First-principles data

CrMoSiO6 in P42nm, absolute temperature 600 K / r2SCAN+U / intragrain lattice thermal conductivity along a for a grain size of 100 nm 8.5 W/m·K / intragrain lattice thermal conductivity along b for a grain size of 100 nm 8.5 W/m·K / lattice thermal conductivity along the c axis within a single 100 nm grain 7.9 W/m·K